Computed values

Co5Ba5O14 [No. 164] was studied in DFT-PBEsol, where its B0 equals 116 GPa.

Within DFT-PBEsol, IrPTe [P213] is found to have a B0 of 175 GPa.

Within DFT-PBEsol, Zn3RhCa2 [No. 194] is found to have a B0 of 71 GPa.

Within PET-MAD-S 1.6 (machine-learned potential), PdRhSc2 [No. 71] is found to have a B0 of 123 GPa.

In2Ga5P3Sb4 [R3m] was studied in GAM, where its B0 equals 46 GPa.

Within DFT-PBEsol, W4NbTa [No. 2] is found to have a B0 of 279 GPa.

Within PET-MAD-S 1.6 (machine-learned potential), BaKSb [No. 216] is found to have a B0 of 20 GPa.

Within MACE-MPA-0 (machine-learned potential), FeNi2 [Cmcm] is found to have a B0 of 193 GPa.

Within PET-MAD-S 1.6 (machine-learned potential), Sr6SiSn2 [No. 189] is found to have a B0 of 30 GPa.

Al4NiPt3 [No. 123] was studied in DFT-HSE06, where its B0 equals 192 GPa.

PtTeS4 [No. 2] was studied in rVV10, where its B0 equals 39 GPa.

Within DFT-PBEsol, W3Nb [No. 71] is found to have a B0 of 287 GPa.

GaZnNS [No. 26] was studied in DFT-PBEsol, where its B0 equals 119 GPa.

Sn2Zr2SSe7 [No. 156] was studied in PET-OMAD-S+D3(BJ) (machine-learned potential), where its B0 equals 43 GPa.

Within PET-OMat-S (machine-learned potential), SrMn2F6 [P-31m] is found to have a B0 of 60 GPa.

CaZnO2 [P3121] was studied in DFT-PBEsol, where its B0 equals 111 GPa.

Au2Nb3Ta [No. 74] was studied in PET-MAD-S 1.6 (machine-learned potential), where its B0 equals 148 GPa.

Within MACE-MPA-0 (machine-learned potential), CsKNaI3 [C2/m] is found to have a B0 of 11 GPa.

CuCo2Mo [No. 139] was studied in DFT-HSE06, where its B0 equals 262 GPa.

Within DFT-PBEsol, TiZrGe [No. 189] is found to have a B0 of 143 GPa.

Ir2TaMg [No. 123] was studied in PET-OMAD-S (machine-learned potential), where its B0 equals 172 GPa.

Pt3PdFe12 [No. 229] was studied in DFT-PBEsol, where its B0 equals 187 GPa.

Within DFT-PBEsol, wolframite-type GaTaO4 [P2/c] is found to have a B0 of 212 GPa.

Within PET-MAD-S 1.6 (machine-learned potential), Ti4Mo5 [I4/mmm] is found to have a B0 of 148 GPa.